Simulation summary

Task: estimate the DFT-PBEsol result for YNi4Al (Cmmm).
Answer: enthalpy of formation -0.52 eV per atom

Q: What does DFT-r2SCAN give for AuLaNaSb (F-43m)?
A: The enthalpy of formation is -0.88 eV per atom.